DFT results

Formula; Symmetry; Theory; Remark; Result; observed
Na2ZrCl6; No. 87; r2SCAN meta-GGA; -; ΔEf -2.1 eV per atom; Na2ZrCl6 (P-3m1): formation enthalpy -1835 kJ/mol, or -2.113 eV/atom (298 K)
Li2GaScO4; I-4; MACE-MPA-0 (machine-learned potential); without LO-TO splitting; highest phonon wavenumber at q = 0 (without LO–TO splitting) 636 cm^-1; -